Calculated properties

Q: What does r2SCAN with spin–orbit coupling give for Zr₃Ga₅ [#63] (r²SCAN meta-GGA geometry, axes labelled c, a, b from longest to shortest)?
A: The ballistic conductance per area (across the (111) plane) is 0.320 ×10¹⁵ S/m².

Q: What does HSE06 give for NbReSi [#46] (after r2SCAN structural relaxation, unit cell with c < a < b)?
A: The ballistic conductance per area (across the (111) plane) is 0.140 ×10¹⁵ S/m².

Task: estimate the r2SCAN with spin–orbit coupling result for LuPt [#62] (r²SCAN geometry, b < c < a setting).
Answer: ballistic conductance per area (across the (111) plane) 0.458 ×10¹⁵ S/m²

Q: What does HSE06 give for fluorite-type scandium(II) hydride (DFT-r2SCAN optimised crystal structure)?
A: The ballistic conductance per area (across the (001) plane) is 0.544 ×10¹⁵ S/m², the ballistic conductance per area (across the (110) plane) is 0.587 ×10¹⁵ S/m² and the ballistic conductance per area (across the (111) plane) is 0.621 ×10¹⁵ S/m².